First-principles data

compound	case	method	vertical rise Δz of Mo at 14.31 fs [Å]	vertical rise Δz of Mo at 26.78 fs [Å]	vertical rise Δz of Mo at 43.57 fs [Å]	vertical rise Δz of Mo at 62.48 fs [Å]	vertical rise Δz of Mo at 82.1 fs [Å]	vertical rise Δz of Mo at 108.25 fs [Å]
F-modified Mo(110) (1.2 F nm⁻² added to the bare surface)	recoil ejection of Mo from the surface, single MD trajectory, 8.21 eV outward normal recoil of Mo (10 Mo-Mo, 1 Mo-F surface bonds, depth 1.48 Å below the top atom), cell area 0.84 nm², 0 K	r²SCAN molecular dynamics	0.57	1.01	1.54	2.07	2.54	3.05